According to r2SCAN+SOC, orthorhombic Ti3V2Mo (space group Cmmm) (remark: not the ground state; doubtful: it includes the strain energy of another functional's geometry) has an energy of mixing from V5Mo and Ti5Mo in the Cmmm structure of 98.69 meV/atom.